Relaxed structures from a DFT study of CH2OH adsorbed on Ru(0001) precovered with 2.9 tmm per nm²

They can include metastable forms and reference structures, such as a clean host or a free molecule. Learned potentials proposed many of the starting structures, and made any amorphous part.

A slab (C13H21ORu64), relaxed in rev-vdW-DF2 with the first 32 atoms held:
99
Lattice="10.8425 0 0 -5.4212 9.3898 0 0 0 22.5" pbc="T T F"
Ru 0 1.565 6
Ru 2.711 1.565 6
Ru 5.421 1.565 6
Ru 8.132 1.565 6
Ru -1.355 3.912 6
Ru 1.355 3.912 6
Ru 4.066 3.912 6
Ru 6.777 3.912 6
Ru -2.711 6.26 6
Ru 0 6.26 6
Ru 2.711 6.26 6
Ru 5.421 6.26 6
Ru -4.066 8.607 6
Ru -1.355 8.607 6
Ru 1.355 8.607 6
Ru 4.066 8.607 6
Ru 1.355 0.783 8.138
Ru 4.066 0.783 8.138
Ru 6.777 0.783 8.138
Ru 9.487 0.783 8.138
Ru 0 3.13 8.138
Ru 2.711 3.13 8.138
Ru 5.421 3.13 8.138
Ru 8.132 3.13 8.138
Ru -1.355 5.477 8.138
Ru 1.355 5.477 8.138
Ru 4.066 5.477 8.138
Ru 6.777 5.477 8.138
Ru -2.711 7.825 8.138
Ru 0 7.825 8.138
Ru 2.711 7.825 8.138
Ru 5.421 7.825 8.138
Ru 0.003 1.565 10.3
Ru 2.712 1.562 10.274
Ru 5.412 1.573 10.259
Ru 8.145 1.558 10.261
Ru -1.35 3.896 10.257
Ru 1.361 3.898 10.285
Ru 4.063 3.897 10.277
Ru 6.784 3.901 10.268
Ru -2.699 6.257 10.251
Ru 0.002 6.258 10.26
Ru 2.71 6.252 10.261
Ru 5.427 6.262 10.261
Ru -4.061 8.601 10.256
Ru -1.354 8.608 10.267
Ru 1.347 8.612 10.253
Ru 4.076 8.614 10.251
Ru 6.782 0.815 12.288
Ru -1.323 5.519 12.349
Ru 1.37 5.471 12.291
Ru 4.088 5.495 12.315
Ru 6.787 5.476 12.287
Ru -2.747 7.83 12.338
Ru -0.002 7.835 12.295
Ru 2.63 7.809 12.33
Ru 5.371 7.756 12.317
Ru 1.346 0.723 12.362
Ru 9.449 0.734 12.375
Ru 4.111 0.772 12.354
Ru 0.01 3.138 12.379
Ru 2.709 3.122 12.378
Ru 5.452 3.165 12.358
Ru 8.14 3.152 12.365
C 4.516 7.131 14.25
H 4.146 6.082 14.422
C -3.148 8.13 14.381
C 3.411 8.096 14.402
C 9.129 0.143 14.475
C 4.505 0.994 14.465
C 4.253 2.428 14.486
C 2.925 2.985 14.526
C 5.39 3.292 14.513
C -0.043 3.367 14.534
C 8.306 3.598 14.479
C -1.219 4.194 14.489
C -1.112 5.629 14.506
C 2.071 7.592 14.465
O -3.915 9.386 14.518
H 5.548 0.756 14.735
H 7.539 4.312 14.801
H -0.153 6.034 14.846
H 1.952 6.547 14.777
H 1.28 8.255 14.834
H 10.097 0.366 14.943
H 8.313 0.719 14.933
H 2.139 2.343 14.93
H 6.274 2.821 14.931
H 0.829 3.894 14.919
H 5.225 4.311 14.884
H -1.969 6.143 14.944
H -3.743 7.337 14.854
H 5.366 7.281 14.928
H -2.21 8.216 14.944
H 2.044 0.631 15.034
H -0.181 2.373 14.972
H 8.238 2.645 15.016
H 2.876 3.987 14.972
H 3.837 0.394 15.09

A slab (C13H21ORu64), relaxed in rev-vdW-DF2 with the first 32 atoms held:
99
Lattice="10.8425 0 0 -5.4212 9.3898 0 0 0 22.5" pbc="T T F"
Ru 0 1.565 6
Ru 2.711 1.565 6
Ru 5.421 1.565 6
Ru 8.132 1.565 6
Ru -1.355 3.912 6
Ru 1.355 3.912 6
Ru 4.066 3.912 6
Ru 6.777 3.912 6
Ru -2.711 6.26 6
Ru 0 6.26 6
Ru 2.711 6.26 6
Ru 5.421 6.26 6
Ru -4.066 8.607 6
Ru -1.355 8.607 6
Ru 1.355 8.607 6
Ru 4.066 8.607 6
Ru 1.355 0.783 8.138
Ru 4.066 0.783 8.138
Ru 6.777 0.783 8.138
Ru 9.487 0.783 8.138
Ru 0 3.13 8.138
Ru 2.711 3.13 8.138
Ru 5.421 3.13 8.138
Ru 8.132 3.13 8.138
Ru -1.355 5.477 8.138
Ru 1.355 5.477 8.138
Ru 4.066 5.477 8.138
Ru 6.777 5.477 8.138
Ru -2.711 7.825 8.138
Ru 0 7.825 8.138
Ru 2.711 7.825 8.138
Ru 5.421 7.825 8.138
Ru 1.357 3.923 10.239
Ru 4.09 8.619 10.243
Ru 0.01 1.568 10.287
Ru 2.724 1.558 10.268
Ru 5.42 1.567 10.284
Ru 8.14 1.562 10.26
Ru -1.348 3.918 10.266
Ru 4.075 3.92 10.272
Ru 6.771 3.917 10.252
Ru 0.02 6.246 10.267
Ru 2.709 6.235 10.266
Ru -2.711 6.264 10.276
Ru 5.424 6.251 10.271
Ru -4.048 8.614 10.269
Ru -1.356 8.614 10.278
Ru 1.356 8.609 10.252
Ru 6.773 0.776 12.296
Ru 9.495 0.775 12.297
Ru 8.151 3.104 12.339
Ru -0.011 3.165 12.313
Ru 2.698 3.172 12.308
Ru -1.354 5.479 12.299
Ru 0.014 7.771 12.309
Ru 5.44 7.808 12.293
Ru 2.725 7.891 12.295
Ru 1.335 0.789 12.376
Ru 4.077 0.792 12.374
Ru 5.43 3.134 12.371
Ru 6.802 5.468 12.368
Ru 4.083 5.562 12.38
Ru -2.705 7.811 12.361
Ru 1.35 5.493 12.553
H 2.463 3.2 14.152
C 1.716 4.108 14.155
C 1.184 6.826 14.286
H 0.438 7.689 14.299
C 2.676 8.845 14.317
C 3.792 6.594 14.392
C 2.559 7.409 14.377
C 1.384 0.612 14.537
C 3.888 0.695 14.529
C 8.199 3.004 14.508
C 5.692 3.083 14.522
O 0.392 3.563 14.466
C 6.969 3.751 14.491
C 7.031 5.192 14.498
C -2.724 7.891 14.512
C -2.752 9.322 14.498
H 7.202 0.036 14.598
H 4.663 7.18 14.738
H 3.612 9.304 14.672
H -2.842 5.561 14.845
H 3.773 1.703 14.93
H 8.13 1.984 14.895
H 5.753 2.061 14.897
H 0.482 2.669 14.866
H -1.779 3.553 14.889
H -3.636 7.445 14.905
H -1.812 7.435 14.915
H -4.859 9.381 14.92
H 4.746 0.166 14.962
H 4.88 3.657 14.986
H 3.759 5.649 14.958
H 6.189 5.683 14.999
H 1.48 1.536 15.129
H 2.084 4.633 15.053
H 0.839 6.195 15.12

A slab (C13H21ORu64), relaxed in rev-vdW-DF2 with the first 32 atoms held:
99
Lattice="10.8425 0 0 -5.4212 9.3898 0 0 0 22.5" pbc="T T F"
Ru 0 1.565 6
Ru 2.711 1.565 6
Ru 5.421 1.565 6
Ru 8.132 1.565 6
Ru -1.355 3.912 6
Ru 1.355 3.912 6
Ru 4.066 3.912 6
Ru 6.777 3.912 6
Ru -2.711 6.26 6
Ru 0 6.26 6
Ru 2.711 6.26 6
Ru 5.421 6.26 6
Ru -4.066 8.607 6
Ru -1.355 8.607 6
Ru 1.355 8.607 6
Ru 4.066 8.607 6
Ru 1.355 0.783 8.138
Ru 4.066 0.783 8.138
Ru 6.777 0.783 8.138
Ru 9.487 0.783 8.138
Ru 0 3.13 8.138
Ru 2.711 3.13 8.138
Ru 5.421 3.13 8.138
Ru 8.132 3.13 8.138
Ru -1.355 5.477 8.138
Ru 1.355 5.477 8.138
Ru 4.066 5.477 8.138
Ru 6.777 5.477 8.138
Ru -2.711 7.825 8.138
Ru 0 7.825 8.138
Ru 2.711 7.825 8.138
Ru 5.421 7.825 8.138
Ru 8.133 1.55 10.238
Ru 2.712 6.247 10.249
Ru -0.014 1.571 10.262
Ru 2.719 1.572 10.292
Ru 5.421 1.557 10.265
Ru -1.338 3.903 10.253
Ru 1.355 3.903 10.271
Ru 4.058 3.91 10.26
Ru 6.78 3.913 10.264
Ru -2.701 6.264 10.261
Ru 0.015 6.259 10.266
Ru 5.431 6.252 10.279
Ru -4.058 8.602 10.268
Ru -1.352 8.605 10.258
Ru 1.356 8.605 10.27
Ru 4.064 8.601 10.267
Ru 1.328 0.827 12.304
Ru 6.813 0.753 12.3
Ru 5.419 3.124 12.289
Ru 8.088 3.056 12.335
Ru -1.418 5.468 12.315
Ru 4.125 5.465 12.34
Ru 6.826 5.494 12.327
Ru 2.693 7.828 12.301
Ru 5.412 7.816 12.305
Ru 9.536 0.732 12.36
Ru 4.112 0.807 12.362
Ru 2.706 3.141 12.384
Ru -0.053 3.155 12.397
Ru 1.39 5.516 12.354
Ru -0.008 7.815 12.365
Ru -2.722 7.874 12.37
C 10.431 0.29 14.243
C -2.401 5.072 14.236
H 0.585 0.768 14.446
C -2.07 3.654 14.412
H 7.354 5.295 14.427
C 1.916 5.82 14.434
C 4.292 0.75 14.514
C 7.717 2.693 14.494
C -0.638 3.345 14.5
C 2.743 3.441 14.533
C 2.995 4.86 14.471
C 4.358 5.318 14.484
C -0.137 7.866 14.531
C -2.656 8.196 14.513
O 5.163 8.239 14.458
C -1.291 8.714 14.499
H 2.246 6.842 14.681
H 7.943 1.684 14.847
H 6.736 3.063 14.816
H 5.091 4.572 14.816
H 5.259 1.116 14.882
H -0.075 4.195 14.897
H -1.81 5.749 14.865
H 4.519 6.311 14.905
H -0.302 6.866 14.928
H 6.038 8.07 14.868
H 0.762 8.342 14.936
H -3.327 8.989 14.875
H 9.754 0.669 15.028
H 3.44 1.258 14.956
H 3.595 2.924 14.97
H 1.789 3.136 14.97
H 1.032 5.543 15.017
H -0.398 2.447 15.076
H -2.797 7.265 15.071

A slab (C13H21ORu64), relaxed in rev-vdW-DF2 with the first 32 atoms held:
99
Lattice="10.8425 0 0 -5.4212 9.3898 0 0 0 22.5" pbc="T T F"
Ru 0 1.565 6
Ru 2.711 1.565 6
Ru 5.421 1.565 6
Ru 8.132 1.565 6
Ru -1.355 3.912 6
Ru 1.355 3.912 6
Ru 4.066 3.912 6
Ru 6.777 3.912 6
Ru -2.711 6.26 6
Ru 0 6.26 6
Ru 2.711 6.26 6
Ru 5.421 6.26 6
Ru -4.066 8.607 6
Ru -1.355 8.607 6
Ru 1.355 8.607 6
Ru 4.066 8.607 6
Ru 1.355 0.783 8.138
Ru 4.066 0.783 8.138
Ru 6.777 0.783 8.138
Ru 9.487 0.783 8.138
Ru 0 3.13 8.138
Ru 2.711 3.13 8.138
Ru 5.421 3.13 8.138
Ru 8.132 3.13 8.138
Ru -1.355 5.477 8.138
Ru 1.355 5.477 8.138
Ru 4.066 5.477 8.138
Ru 6.777 5.477 8.138
Ru -2.711 7.825 8.138
Ru 0 7.825 8.138
Ru 2.711 7.825 8.138
Ru 5.421 7.825 8.138
Ru 1.371 3.899 10.24
Ru 0.015 1.56 10.266
Ru 2.723 1.561 10.268
Ru 5.415 1.563 10.258
Ru 8.139 1.557 10.266
Ru -1.347 3.913 10.254
Ru 4.067 3.904 10.275
Ru 6.772 3.909 10.265
Ru 0.011 6.249 10.256
Ru -2.714 6.269 10.259
Ru 2.719 6.254 10.265
Ru 5.428 6.264 10.254
Ru -4.058 8.609 10.265
Ru -1.358 8.614 10.286
Ru 1.367 8.61 10.26
Ru 4.084 8.608 10.284
Ru 6.82 0.777 12.341
Ru 9.496 0.801 12.308
Ru 8.148 3.138 12.28
Ru -0.038 3.178 12.345
Ru -1.368 5.467 12.282
Ru 1.34 5.539 12.336
Ru 4.072 5.457 12.301
Ru 6.785 5.45 12.345
Ru -0.001 7.78 12.303
Ru 2.735 7.812 12.314
Ru 1.325 0.811 12.365
Ru 4.092 0.76 12.389
Ru 5.437 3.121 12.365
Ru 2.683 3.18 12.379
Ru -2.697 7.833 12.367
Ru 5.412 7.813 12.371
C 1.083 6.62 14.16
H 0.326 7.46 14.285
C 0.836 1.247 14.428
C 4.514 0.642 14.515
C 7.024 0.791 14.506
C 5.732 1.421 14.493
C 0.904 2.705 14.473
C 5.684 2.863 14.497
C 2.22 3.335 14.509
C -0.335 3.426 14.509
C 6.878 5.521 14.488
C 6.822 6.953 14.489
O 2.345 7.277 14.531
C 5.503 7.559 14.519
C -2.79 7.695 14.518
H 3.011 6.562 14.616
H -0.17 0.894 14.707
H 7.849 1.432 14.842
H 6.629 3.282 14.843
H -1.207 2.862 14.861
H 2.225 4.359 14.898
H -0.335 4.462 14.855
H 5.982 5.064 14.904
H 7.808 5.078 14.871
H 4.764 6.842 14.9
H -1.939 7.117 14.904
H -0.757 9.009 14.865
H 1.668 9.174 14.915
H 1.598 0.741 15.033
H 3.674 1.117 15.031
H 2.972 2.728 15.019
H 4.819 3.317 14.991
H 0.789 5.929 14.97
H 5.414 8.515 15.033
H -2.846 8.688 14.951
